Computed values

compound; case; method; remark; result
Si(100) (2×1) dimer surface, one OH and one H per dimer, OH on the same-side atom of successive dimers; "reaction O-H* + O-SiH2Cl* → (O)2SiH2* + HCl (later ligand exchange; following O-H* + SiH2Cl2 → O-SiH2Cl* + HCl; the grafted Si is bonded to one O of the surface), 1.18 nm² cell"; HSE06-D3(BJ)//r²SCAN+rVV10; r2SCAN+rVV10 missed its lab check on barriers; "Ea 1.13 eV; Ea,rev (from adsorbed products) 0.81 eV"
methylated a-SiO2 slab modeling SiOCH, bearing 2.8 Si-CH3 groups and 1.4 OH groups per nm²; reaction O-H* + AlHMe2 → O-AlMe2* + H2 (AlHMe2 = hydridodimethylaluminium), 1.45 nm² cell; HSE06-D3(BJ)//r²SCAN+rVV10; "r2SCAN+rVV10 missed its lab check on barriers; one patch of a glass that a learned potential made; the slab may have a lower form"; "energy barrier with respect to the adsorbed state 0.40 eV; transition-state energy relative to the separated reactants -0.76 eV"
a-HfO2 slab with 6.7 surface OH per nm²; reaction O-H* + Ru(EtCp)2 → O-Ru(EtCp)* + EtCpH (Ru(EtCp)2 = bis(ethylcyclopentadienyl)ruthenium), 1.19 nm² cell; rev-vdW-DF2//r²SCAN+rVV10; "r2SCAN+rVV10 missed its lab check on barriers; crowded by its periodic images; one patch of a glass that a learned potential made"; energy barrier with respect to the adsorbed state 1.98 eV
β-Si3N4(0001) with 6.0 NH2 and 6.0 NH per nm²; "reaction N-SiH(NMe2)2* + N2H4 → N-SiH(NMe2)(NHNH2)* + HNMe2 (co-reactant's ligand exchange; following N-H* + SiH(NMe2)3 → N-SiH(NMe2)2* + HNMe2; the grafted Si is bonded to one NH of the surface), 1.50 nm² cell"; rev-vdW-DF2//r²SCAN+rVV10; "r2SCAN+rVV10 missed its lab check on barriers; a higher saddle may lie on the way"; "activation energy with respect to the adsorbed reactant 1.52 eV; transition-state energy relative to the separated reactants 1.06 eV; Ea,rev (from adsorbed products) 1.25 eV; energetic span of the reaction path, desorption included (largest rise from any state to a later one) 1.52 eV"
(100)-oriented Si0.5Ge0.5 with a 2×1 surface whose dimer atoms each carry one H; "etch step (*Ge)(*Si)Si(OH)2 + H2O(g) → (*Si)Si(OH)3 + *GeH (H2O breaking the Si-Ge back bond; once the site has reacted with 1 H2O), at the Si that starts bonded to O at 1.64, O at 1.65, Si at 2.36 and Ge at 2.40 Å, whose 2.40 Å bond breaks, 1.22 nm² cell"; r²SCAN+rVV10; "this method missed its lab check on barriers; one random arrangement of the alloy"; "reaction barrier measured from the adsorbed initial state 1.11 eV; transition-state energy relative to the separated reactants 0.60 eV; reverse activation energy 1.30 eV"
a-Al2O3 slab with 7.2 surface OH per nm²; reaction O-H* + HfCl4 → O-HfCl3* + HCl, 1.11 nm² cell; rev-vdW-DF2//r²SCAN+rVV10; "r2SCAN+rVV10 missed its lab check on barriers; includes a surface proton's move; one patch of a glass that a learned potential made; other bonds change too; the saddle may be that of another motion; the slab has a lower form"; energy barrier with respect to the adsorbed state 0.83 eV